HSE12s run on cubic Ca2AgSn (space group Fm-3m) finished: calculated electronic band gap = 0.00 eV
MS0 run on orthorhombic Cu2ZnTiS2Se2 (space group Fmm2) (remark: doubtful: it includes the strain energy of another functional's geometry) finished: formation enthalpy = -0.66 eV/atom
r²SCAN run on PbSn4S5 (space group R-3m) finished: formation enthalpy = -0.47 eV/atom
MACE-MPA-0 (machine-learned potential) run on monoclinic ordered Mg0.25Hg0.5Zn0.25O (space group Cm) finished: Debye temperature from elastic constants = 238.2 K
r²SCAN run on BaIrSiO6 (space group P312) finished: min. optical phonon freq. at Γ (imag. as negative) = 88.55 cm⁻¹
LAK run on MgRu2Ge2 (space group I4/mmm) finished: density of electronic states g(E) within roughly 0.2 eV on either side of the Fermi level = 0.190 states/eV per atom
GGA-PBEsol run on monoclinic KNa2N9 (space group C2/m) finished: formation enthalpy = -0.17 eV/atom
MACE-MPA-0 (machine-learned potential) run on Rh3CuNi4 (space group P4/mmm) finished: formation enthalpy = 0.05 eV/atom
EAM (force field) run on monoclinic PdCu2 (space group C2/m) finished: mean atomic volume = 13.0 Å³ per atom
HSE run on tetragonal LiHg2AlSe4 (space group I-4), biaxially strained by +2% in the (110) plane finished: calculated Eg (direct) = 1.657 eV
GGA-PBEsol run on monoclinic Na2CdGeSeS3 (space group Cm) finished: mean interatomic distance between selenium and its 2 nearest neighbouring atoms = 2.536 Å, mean interatomic distance between sulfur and its 2 nearest neighbouring atoms = 2.403 Å
LDA run on rhombohedral Y2RuCo3 (space group R-3m) finished: total magnetic moment per atom = 0.29 μB per atom